Computed values

| Formula | Symmetry | System | Theory | Remark | Result |
|---|---|---|---|---|---|
| AlGaPAs | Pmm2 | 3 + 3 superlattice | PBEsol | - | density ρ 3.912 g/cc; average nearest-neighbor distance 2.394 Å; cell length a 3.933 Å; b lattice parameter 3.934 Å; c-axis lattice parameter 16.68 Å; mean nearest-neighbour (NN) distance of gallium for a coordination number of 4 2.406 Å |
| ordered RuGe₀.₅Si₀.₅ | P2₁ | - | PBE | - | cell length a 4.807 Å; b lattice parameter 4.817 Å; c-axis lattice parameter 4.827 Å; density ρ 9.002 g/cc; average nearest-neighbor distance 2.428 Å; conventional unit-cell parameter β 91.06 deg |
| BiSbSTe2 | - | sheet, two layers, parallel, Te over Te | r2SCAN+D3(BJ) | doubtful | CBM depth below vacuum 5.51 eV |
| calcite-type GaBO3 | R-3c | - | PBEsol | - | formation energy -2.23 eV/atom |
| scandium tantalate | Cmmm | - | MACE-MPA-0 (machine-learned potential) | - | volume 12.2 A^3/atom |
| InSScTe₂ | - | nanosheet, 180°-twisted bilayer with S directly above non-interfacial Te | HSEsol | - | theoretical E_gap 0.74 eV |
| S₂Se₂SnZr | Cmm2 | 4/4 superlattice | PBEsol | - | mean nearest-neighbour (NN) distance of selenium for a coordination number of 3 2.656 Å |
| ScInGaN3 | Imm2 | - | PET-MAD-S 1.6+D3(BJ) (machine-learned potential) | - | volume 11.0 A^3/atom |
| Al₂As₂BiIn | P3m1 | - | LAK | - | near-Fermi-level density of states (DOS, window half-width ≈ 0.4 eV) 0.125 states/eV per atom |
| SeTeW | - | nanosheet | HSE06 | doubtful | CBM depth below vacuum 3.00 eV |
| WS2 | - | sheet, two layers, turned 180°, S over W | LDA | - | CBM depth below vacuum 4.16 eV |
| Se₄SnTi | I4̄ | - | PBE | doubtful | volume 32.0 A^3/atom |